{"compound": "conversion of the ring species cyclo[CH(O)CH2CH2CHCHCH2CH2CH]* to cyclo[CCH2CH2CH(O)CHCH2CH2CH]* with release of H* onto Rh(111)", "method": "r²SCAN+rVV10//rev-vdW-DF2", "remark": "not checked against measurements; the slab's lower magnetic state isn't used", "ΔE of reaction with adsorbates at infinite separation [eV]": -0.49}